Computed values

r²SCAN gives NaLaNi4Si2 in P-6m2 a density of states within about 0.4 eV of the Fermi energy of 0.599 states/eV per atom.